Calculated properties

Calculations on Ba3ZnCdSb4 (space group Cm) with DFT (PBEsol) yield a bulk modulus of 36 GPa. Calculations on MgAgZn2 (space group I-4m2) with PET-OMat-S (machine-learned potential) yield a shear modulus (Hill average) of 21.38 GPa, a Young's modulus (Hill average) of 57.75 GPa, an elastic constant C11 of 86.33 GPa, an elastic constant C12 of 53.03 GPa, an elastic constant C13 of 55.46 GPa and an elastic constant C33 of 80.16 GPa. Calculations on Hf2TiGeO8 (space group C222) with SevenNet-l3i5+D3(BJ) (machine-learned potential) yield a volume of 13 Å³ per atom. Calculations on CsIrSe2 (space group P-3m1) with SevenNet-l3i5 (machine-learned potential) yield a lowest optical phonon at the zone centre (negative if imaginary) of 46.67 cm⁻¹.